Formula & Symmetry & Functional & Result \\
\hline
Pu & P6₃/mmc, #194 & r2SCAN meta-GGA & first-neighbor distance r(Pu–Pu) 3.26 Å \\
C14H5AsO5S2W & P-1 & r2SCAN+rVV10 & nearest-neighbour bond length d(H–C) 1.08 Å; nearest-neighbour bond length d(C–O) 1.15 Å; first-neighbor distance r(C–C) 1.35 Å; nearest-neighbour bond length d(C–S) 1.72 Å; nearest-neighbour bond length d(C–As) 1.84 Å; nearest-neighbour bond length d(W–C) 1.98 Å \\
Mg₂Zn & P6̄2m, #189 & r2SCAN meta-GGA & nearest-neighbour bond length d(Mg–Zn) 2.74 Å \\
MoMnRhSi & F-43m & r2SCAN meta-GGA & nearest-neighbour bond length d(Mn–Rh) 2.59 Å; nearest-neighbour bond length d(Mo–Mn) 2.59 Å; nearest-neighbour bond length d(Mo–Si) 2.59 Å \\